Simulation summary

crystal  symmetry  method  remark  result  experiment
B2 AuCd  Pm-3m  DFT (r2SCAN)  -  ρ_calc 13.65 g/cc; energy above the convex hull of competing phases 5 meV per atom; cohesive energy (E_coh) 2.46 eV per atom; N(EF) 0.24 per eV per atom  AuCd (trigonal, P31m): density = 14.02 g/cm³ (298 K, X-ray density, X-ray diffraction)
Sc2TiAlC4  Immm  DFT (r2SCAN)  -  bulk elastic modulus 190 GPa  -
Mn5Fe2S8  P-42m  DFT (r2SCAN)  -  ρ_calc 3.33 g/cc; cohesive energy (E_coh) 4.17 eV per atom  -
Cs2CuP  Cmcm  hybrid DFT (HSE06)  -  formation energy per atom -0.33 eV per atom  -
Ra2AcBiO6  I4/m  DFT (r2SCAN)  -  magnetization M 0.00 μ_B/atom  -
Cs2TlGdO4  P21  DFT (r2SCAN)  the magnetic order is undecided  largest atom-resolved magnetic moment 6.80 μ_B; spontaneous magnetization 0.44 T; FM stabilisation energy against the most favourable competing order 0.0 meV per magnetic atom  -
Na2Ba2La4O9  R-3m  DFT (r2SCAN)  -  average volume per atom 17.1 Å³ per atom  -
MgZn2P2  Ibca  DFT (r2SCAN)  -  formation energy per atom -0.43 eV per atom  -
Li2Ni2TeO6  C2/m  r2SCAN+U  -  calculated minimum direct band gap 3.26 eV  -
BeO  P42/mnm  DFT (r2SCAN)  -  calculated minimum direct band gap 8.12 eV  BeO (P63mc): band gap = 10.59 eV (ground-state structure, not zinc-blende; at Γ)
Na3CoH6  Fm-3m  DFT (PBE)  -  average volume per atom 10.1 Å³ per atom  -
IrCuB  Fdd2  DFT (PBE)  -  magnetization M 0.00 μ_B/atom  -